uncovered hexagonal La₂O₃(0001), band of the antisymmetric N-C stretch of CH3 bonded to N (mixed with the rock of CH3 bonded to N; one mode per cell) at the reacting site after the step SiMe3(NMe2) → SiMe3* + NMe2*, 1.2 nm² supercell | rev-vdW-DF2 (remark: such values missed their lab check in r2SCAN+rVV10; the product may have lower forms) | harmonic wavenumber 1131 cm-1